DFT results

crystal, system, theory, remark, result
amorphous ternary oxide containing indium and gallium in a mole ratio of 1 to 2, "O atom (bonded to 2 In and 2 Ga at 1.86 to 2.36 Å), no defects, quench #1", r2SCAN with semicore states, such values missed their lab check; a learned potential made the glass, nuclear quadrupole coupling constant C_Q of ¹⁷O -1.88 MHz
amorphous In-Ga-Zn oxide (In:Ga:Zn = 4:2:3), "O atom (bonded to 2 In and 2 Zn; 3.44 Å from the defect) at an O vacancy (charge 0; the missing O was bonded to 1 In, 1 Ga and 1 Zn; nearest metals In at 1.4 Å, Zn at 1.9 Å, Zn at 2.7 Å, Ga at 3.1 Å and In at 3.4 Å)", r²SCAN, such values missed their lab check; a learned potential made the glass, nuclear quadrupole coupling constant C_Q of ¹⁷O 1.32 MHz; quadrupolar asymmetry 0.46
amorphous InGaZnO4 quenched at 270 K/ps, "O atom (bonded to 1 In and 2 Ga at 1.83 to 2.17 Å), no defects, quench #7", HSE06 on r2SCAN geometries, such values missed their lab check; a learned potential made the glass, nuclear quadrupole coupling constant C_Q of ¹⁷O 5.28 MHz
amorphous 3:1:2 indium-gallium-zinc oxide, "O atom (bonded to 2 In, 1 Ga and 1 Zn at 1.85 to 2.27 Å), no defects, quench #1", r²SCAN, such values missed their lab check; a learned potential made the glass, nuclear quadrupole coupling constant C_Q of ¹⁷O 3.12 MHz; quadrupolar asymmetry 0.83
amorphous In-Zn oxide (In:Zn = 1:5), "O atom (bonded to 1 In and 3 Zn; 3.32 Å from the defect) at an O vacancy (charge 0; the missing O was bonded to 4 Zn; nearest metals Zn at 1.5 Å, Zn at 1.8 Å, Zn at 2.0 Å, Zn at 2.4 Å and Zn at 3.2 Å)", r²SCAN, such values missed their lab check; a learned potential made the glass, nuclear quadrupole coupling constant C_Q of ¹⁷O -2.23 MHz; quadrupolar asymmetry 0.41
amorphous 4:1:1 indium-gallium-zinc oxide, "O atom (bonded to 3 In; 2.93 Å from the defect) at interstitial H (charge +1; as a hydroxyl; nearest metals Zn at 2.5 Å, In at 2.6 Å, Ga at 2.6 Å, In at 2.7 Å and In at 3.0 Å)", LAK on r2SCAN geometries, such values missed their lab check; a learned potential made the glass, nuclear quadrupole coupling constant C_Q of ¹⁷O 4.40 MHz
amorphous ternary oxide containing indium and gallium in a mole ratio of 3 to 1, "O atom (bonded to 4 In; 2.51 Å from the defect) at an O vacancy holding two H (charge 0; as two H on metals; the missing O was bonded to 2 In and 2 Ga; nearest metals Ga at 2.1 Å, In at 2.1 Å, Ga at 2.2 Å, In at 2.5 Å and Ga at 3.3 Å)", HSE06 on r2SCAN geometries, such values missed their lab check; a learned potential made the glass, nuclear quadrupole coupling constant C_Q of ¹⁷O 1.19 MHz
amorphous ternary oxide containing indium and zinc in a mole ratio of 1 to 1, "O atom (bonded to 3 In and 1 Zn at 2.05 to 2.17 Å), no defects, quench #3", LAK on r2SCAN geometries, such values missed their lab check; a learned potential made the glass, nuclear quadrupole coupling constant C_Q of ¹⁷O 2.34 MHz
amorphous In-Ga-Zn oxide (In:Ga:Zn = 5:1:3), "O atom (of a hydroxyl; neighbours In at 2.17 Å (which has 6 O), In at 2.24 Å (6 O), In at 2.34 Å (6 O); H at 0.973 Å; 0.97 Å from the defect) at an O vacancy holding two H (charge +2; as one H on metal and a hydroxyl; the missing O was bonded to 3 In and 1 Zn; nearest metals In at 2.0 Å, In at 2.5 Å, In at 2.6 Å, Zn at 2.6 Å and In at 3.6 Å)", r²SCAN, such values missed their lab check; a learned potential made the glass, nuclear quadrupole coupling constant C_Q of ¹⁷O -5.96 MHz; quadrupolar asymmetry 0.34
amorphous Ga2O3, "O atom (bonded to 3 Ga; 3.52 Å from the defect) at interstitial H (charge -1; as H on metal; nearest metals Ga at 1.5 Å, Ga at 2.7 Å, Ga at 2.9 Å, Ga at 3.1 Å and Ga at 3.4 Å)", LAK on r2SCAN geometries, such values missed their lab check; a learned potential made the glass; usually not the lowest form at this charge, nuclear quadrupole coupling constant C_Q of ¹⁷O 4.72 MHz
amorphous ternary oxide containing gallium and zinc in a mole ratio of 2 to 1, "O atom (bonded to 3 Ga; 3.99 Å from the defect) at interstitial H (charge -1; as H on metal; nearest metals Ga at 1.7 Å, Ga at 1.8 Å, Ga at 3.2 Å, Ga at 3.3 Å and Ga at 3.6 Å)", LAK on r2SCAN geometries, such values missed their lab check; a learned potential made the glass; usually not the lowest form at this charge; includes a lasting rearrangement of the glass, nuclear quadrupole coupling constant C_Q of ¹⁷O 4.11 MHz
amorphous ternary oxide containing indium and zinc in a mole ratio of 1 to 3, "O atom (bonded to 1 In and 3 Zn; 3.90 Å from the defect) at interstitial H (charge +1; as a hydroxyl; nearest metals Zn at 2.4 Å, Zn at 2.5 Å, Zn at 2.6 Å, In at 2.7 Å and Zn at 2.8 Å)", HSE06 on r2SCAN geometries, such values missed their lab check; a learned potential made the glass; includes a lasting rearrangement of the glass, nuclear quadrupole coupling constant C_Q of ¹⁷O 1.90 MHz
amorphous 2:2:1 indium-gallium-zinc oxide, "O atom (bonded to 2 In, 1 Ga and 1 Zn; 3.18 Å from the defect) at interstitial H (charge +1; as a hydroxyl; nearest metals In at 2.3 Å, Ga at 2.6 Å, In at 2.6 Å, In at 2.7 Å and Ga at 2.9 Å)", HSE06 on r2SCAN geometries, such values missed their lab check; a learned potential made the glass, nuclear quadrupole coupling constant C_Q of ¹⁷O 2.51 MHz
amorphous 10:1:1 indium-gallium-zinc oxide, "O atom (bonded to 4 In; 3.02 Å from the defect) (the higher in coupling of 2 such) at an O vacancy (charge +2; the missing O was bonded to 4 In; nearest metals In at 2.1 Å, In at 2.3 Å, In at 2.7 Å, In at 2.9 Å and In at 3.2 Å)", r²SCAN, such values missed their lab check; a learned potential made the glass, nuclear quadrupole coupling constant C_Q of ¹⁷O 3.34 MHz; quadrupolar asymmetry 0.66
amorphous 1:4:1 indium-gallium-zinc oxide, "O atom (bonded to 3 Ga at 1.85 to 1.93 Å), no defects, quench #2", LAK on r2SCAN geometries, such values missed their lab check; a learned potential made the glass, nuclear quadrupole coupling constant C_Q of ¹⁷O 3.99 MHz
amorphous 1:3:6 indium-gallium-zinc oxide, "O atom (bonded to 1 Ga and 2 Zn at 1.84 to 1.98 Å), no defects, quench #3", LAK on r2SCAN geometries, such values missed their lab check; a learned potential made the glass, nuclear quadrupole coupling constant C_Q of ¹⁷O 3.83 MHz
amorphous 1:3:2 indium-gallium-zinc oxide, "O atom (neighbours Ga at 1.86 Å (which has 4 O), Ga at 1.99 Å (4 O), Zn at 2.00 Å (4 O), In at 2.38 Å (5 O); 2.38 Å from the defect) at an O vacancy holding one H (charge +1; as H on metal; the missing O was bonded to 2 In and 1 Ga; nearest metals Ga at 1.8 Å, In at 2.1 Å, In at 2.2 Å, Ga at 3.1 Å and Ga at 3.2 Å)", HSE06 on r2SCAN geometries, such values missed their lab check; a learned potential made the glass, nuclear quadrupole coupling constant C_Q of ¹⁷O -3.09 MHz; quadrupolar asymmetry 0.58
glassy In2O3, "O atom (bonded to 3 In; 2.67 Å from the defect) at interstitial H (charge -1; as H on metal; nearest metals In at 1.8 Å, In at 2.2 Å, In at 2.8 Å, In at 3.4 Å and In at 3.5 Å)", r²SCAN, such values missed their lab check; a learned potential made the glass; usually not the lowest form at this charge, nuclear quadrupole coupling constant C_Q of ¹⁷O 5.29 MHz; quadrupolar asymmetry 0.20
amorphous In-Ga oxide (In:Ga = 2:1), "O atom (bonded to 3 Ga at 1.90 to 1.97 Å), defect-free, quenched sample 2", LAK on r2SCAN geometries, such values missed their lab check; a learned potential made the glass, nuclear quadrupole coupling constant C_Q of ¹⁷O 4.77 MHz
amorphous 2:1:1 indium-gallium-zinc oxide, "O atom (bonded to 1 In, 1 Ga and 1 Zn; 3.70 Å from the defect) at an O vacancy (charge 0; the missing O was bonded to 1 In, 1 Ga and 1 Zn; nearest metals Ga at 1.4 Å, In at 1.8 Å, Zn at 2.0 Å, In at 3.6 Å and In at 3.8 Å)", HSE06 on r2SCAN geometries, such values missed their lab check; a learned potential made the glass, nuclear quadrupole coupling constant C_Q of ¹⁷O 4.30 MHz
amorphous ternary oxide containing indium and zinc in a mole ratio of 1 to 2, "O atom (neighbours Zn at 1.92 Å (which has 4 O), Zn at 1.95 Å (4 O), In at 2.09 Å (6 O); 3.96 Å from the defect) at an O vacancy (charge 0; the missing O was bonded to 2 In and 2 Zn; nearest metals In at 1.5 Å, Zn at 1.9 Å, In at 2.6 Å, Zn at 3.0 Å and Zn at 3.0 Å)", r²SCAN, such values missed their lab check; a learned potential made the glass, nuclear quadrupole coupling constant C_Q of ¹⁷O 5.47 MHz; quadrupolar asymmetry 0.74
amorphous 1:2:1 indium-gallium-zinc oxide, "O atom (bonded to 2 Ga and 2 Zn; to 2 Ga and 1 Zn without the defect; 2.35 Å from the defect) at an O vacancy holding one H (charge -1; as H on metal; the missing O was bonded to 3 Ga; nearest metals Ga at 1.4 Å, Zn at 2.0 Å, Ga at 2.3 Å, Zn at 3.0 Å and Ga at 3.2 Å)", HSE06 on r2SCAN geometries, "such values missed their lab check; a learned potential made the glass; metals trap two of the electrons, and in HSE06 such forms are almost never as stable as charge +1", nuclear quadrupole coupling constant C_Q of ¹⁷O -3.97 MHz
amorphous 1:1:4 indium-gallium-zinc oxide, "O atom (bonded to 1 In and 3 Zn; 3.96 Å from the defect) at interstitial H (charge -1; as a hydroxyl; nearest metals Zn at 2.5 Å, In at 2.5 Å, Zn at 2.6 Å, Zn at 2.6 Å and In at 2.7 Å)", r²SCAN, "such values missed their lab check; a learned potential made the glass; it may ionize in a larger cell; metals trap two of the electrons, and in HSE06 such forms are almost never as stable as charge +1; includes a lasting rearrangement of the glass", nuclear quadrupole coupling constant C_Q of ¹⁷O 2.47 MHz; quadrupolar asymmetry 0.70
amorphous ternary oxide containing indium and gallium in a mole ratio of 1 to 5, "O atom (bonded to 2 In and 2 Ga; 2.50 Å from the defect) at interstitial H (charge -1; as H on metal; nearest metals Ga at 1.7 Å, In at 2.3 Å, Ga at 2.5 Å, In at 2.8 Å and In at 3.1 Å)", HSE06 on r2SCAN geometries, such values missed their lab check; a learned potential made the glass; usually not the lowest form at this charge, nuclear quadrupole coupling constant C_Q of ¹⁷O 2.76 MHz